crystal & space group & theory & compression modulus [GPa] \\
\hline
MoRu3Al2 & Cmmm & PET-OMat-S (machine-learned potential) & 220 \\
Ba3SrGa4Si4 & P-6m2 & HSE & 54 \\
TiMoNiAl & F-43m & HSE & 172 \\
InGaAl2Sb4 & Pmm2 & GGA-PBEsol & 50 \\
Sc6Ga2O & Fm-3m & GGA-PBEsol & 87 \\
Mg2NiAu3 & R-3m & PET-OMat-S (machine-learned potential) & 107 \\
BaPbBO3Br & P3 & SevenNet-0 (machine-learned potential) & 20 \\
CaPtGeSi2 & I4mm & GGA-PBEsol & 105 \\
BaLaNi2P2 & P-3m1 & HSE & 90 \\
VNb2 & P-3m1 & GGA-PBEsol & 182 \\
CaCdAgIn & F-43m & PET-OMAD-S (machine-learned potential) & 53 \\
BaGeTe2 & R-3m & GGA-PBEsol & 41 \\